cubic indium germanate (In2Ge2O7) (space group #227), +3.6% biaxial strain in the (001) plane by HSE06@PBE => calculated band gap 2.3 eV; vs experiment: unstrained In2Ge2O7 (C2/m): band gap = 4.43 eV